DFT results

[r2SCAN meta-GGA] tetragonal RuAl₅ [I4/mcm, No. 140]: mean Bader basin volume (Ru) = 38.8 Å³, mean Bader basin volume (Al) = 12.1 Å³
[r2SCAN meta-GGA] rhombohedral Y₄PdAg₂Ga [R3̄m, No. 166]: mean Bader basin volume (Y) = 16.7 Å³, mean Bader basin volume (Pd) = 30.5 Å³, mean Bader basin volume (Ag) = 28.4 Å³, mean Bader basin volume (Ga) = 29.3 Å³